{"formula": "KVO2(SO4)·3H2O", "sg": "P21", "xc": "DFT (r2SCAN)", "stiffness coefficient c44 [GPa]": 14.1, "stiffness coefficient c55 [GPa]": 19.2, "stiffness coefficient c66 [GPa]": 19.3, "stiffness coefficient c15 [GPa]": -3.3, "stiffness coefficient c25 [GPa]": -2.6, "stiffness coefficient c35 [GPa]": 3.4}
{"formula": "NbIr5Al4", "sg": "P4/mmm", "xc": "DFT (r2SCAN)", "partial DOS of Nb 4d states at EF per eV and Nb atom": 0.61, "partial DOS of Ir 5d states at EF per eV and Ir atom": 0.16, "partial DOS of Al 3p states at EF per eV and Al atom": 0.055}
{"formula": "CaMnSiO4(OH)", "sg": "P212121", "xc": "hybrid DFT (HSE06)", "theoretical band gap [eV]": 2.9}
{"formula": "cherepanovite (rhodium monoarsenide)", "xc": "DFT (r2SCAN)", "abs. cross section per particle volume (small sphere in water, 400–700 nm) [μm²/μm³]": 12, "abs. cross section per particle volume (small sphere in water, 700–1350 nm) [μm²/μm³]": 4.9}